First-principles data

crystal & space group & theory & result \\
\hline
KBiO3 (potassium bismuthate) & #201 & BEEF-vdW & net spin moment 0.0 μ_B/atom \\
CdZnGe2O6 & #15 & r2SCAN & shear modulus μ 47 GPa; Young's modulus 125 GPa \\